{"formula": "δ3-MoN", "xc": "SCAN", "density of electronic states g(E) within roughly 0.4 eV on either side of the Fermi level [states/eV per atom]": 0.374}